Formula  Symmetry  Case  Functional  Remark  Magnetic moment [μB/atom]
intermetallic WMoCo$_{6}$  P-6m2  -1% isotropic strain within the (0001) plane  DFT-PBEsol  -  0.18
barium cobalt platinum arsenide BaCoPtAs$_{2}$  I-4m2  -  PW91  not the ground state  0.27